Calculated properties

SiO2 (space group P41212), α-cristobalite structure, shear system (011)[100], remaining stresses zero / DFT-r2SCAN / strain along the plane normal under 1.4% shear 0.0 % / strain along the plane normal under 3.5% shear 0.0 % / strain along the plane normal under 7% shear -0.2 % / strain along the plane normal under 10.5% shear -0.5 % / strain along the plane normal under 14% shear -0.9 % / strain along the plane normal under 17.5% shear -1.4 %
clean Pt(111), ordered monolayer of the phosphonic acid C12H24F3O3P (R-PO(OH)2 → RPO3H* + ½ H2, R = 12,12,12-trifluorododecyl), grafting density 3.75 molecules/nm², 1 per simulation cell / rev-vdW-DF2 (remark: this kind of calculation missed its lab check; such tilts were far too large) / inclination of the molecular tails to the surface normal 47 °
Ru (space group P63/mmc), Al_Ru-B_i pair, supercell size: 96 sites / PBEsol on rescaled r²SCAN geometries (remark: not checked against measurements; the interaction reaches far, so further shells and periodic images may matter; only an order of magnitude, with no vibrational entropy) / log₁₀ Keq for the pairing reaction X + Y ⇌ XY at 100 °C (dilute limit, concentrations normalized per host atom) 2.7 / log₁₀ Keq for the pairing reaction X + Y ⇌ XY at 400 °C (dilute limit, concentrations normalized per host atom) 2.0
[WO2(C2HO4)(C2O4)(H2O)]⁻ + C2H2O4 = [WO(C2HO4)(C2O4)2(H2O)]⁻ + H2O (aqueous), ligand, in any protonation state: oxalate / ωB97M-V/C-PCM//B3LYP-D4 with no outer waters (remark: not checked against measurements, and ωB97M-V/SMD's mean absolute error on binding constants is 9.3 log units) / decadic logarithm of Keq at 25 °C -3.2